## monoclinic Cu11Sb3 (space group #6), neutral V_Cu (site 4 of 11), cell size N_atoms = 28
HISS results
average DOS within approximately ±0.4 eV of the Fermi level: 0.196 states/eV per atom

## monoclinic Sn3GeSi10 (space group #8)
DFT (PBEsol) results
average DOS within approximately ±0.4 eV of the Fermi level: 0.136 states/eV per atom

## orthorhombic Ca5Ag2Cd (space group #69)
r²SCAN+SOC results
average DOS within approximately ±0.4 eV of the Fermi level: 0.663 states/eV per atom

## tetragonal HfCuGe2 (space group #129), Y_Hf, 1 in every 8 substituted
HSE06 hybrid DFT results
average DOS within approximately ±0.4 eV of the Fermi level: 0.322 states/eV per atom

## In2AgAuAs4 (space group P-1)
DFT (PBEsol) results
average DOS within approximately ±0.4 eV of the Fermi level: 0.268 states/eV per atom
ΔE_mix vs. C2/m InAuAs2 and C2/m InAgAs2: -1.502 meV atom⁻¹

## cubic CaPtSi (space group #198), Sn_Si, 1 in every 16 substituted
HSE03 results
average DOS within approximately ±0.4 eV of the Fermi level: 0.251 states/eV per atom

## tetragonal BaFeSi3 (space group #107)
vdW-DF2 results
average DOS within approximately ±0.4 eV of the Fermi level: 0.820 states/eV per atom

## Hf4AuGeN2 (space group P-6m2)
r²SCAN+SOC results
average DOS within approximately ±0.4 eV of the Fermi level: 0.366 states/eV per atom

## monoclinic RhPO5 (space group #15)
r2SCAN meta-GGA results
average DOS within approximately ±0.4 eV of the Fermi level: 0.378 states/eV per atom
electron spin polarization in an energy window around EF: -27.82 %
largest local spin magnetic moment μ_spin: 0.558 μ_B

## Cr2GaC MAX phase (space group P63/mmc), Y substituting for Cr, 1 in 16
r²SCAN+rVV10 results
average DOS within approximately ±0.4 eV of the Fermi level: 0.627 states/eV per atom
electron spin polarization in an energy window around EF: 47.76 %
total spin moment per cell: 28.16 μ_B
largest local spin magnetic moment μ_spin: 2.142 μ_B

## Ag6Al (space group R-3), neutral Ag vacancy, 28-atom cell
MVS results
average DOS within approximately ±0.4 eV of the Fermi level: 0.277 states/eV per atom

## cubic ScMoCr4 (space group #216)
DFT-LDA results
average DOS within approximately ±0.4 eV of the Fermi level: 0.788 states/eV per atom